Calculated properties

Calculations on a (110)-oriented SnVW surface (No. 139) (t_film = 8.9 Å) with WC yield a magnetic moment per atom of 0.2 μ_B/atom.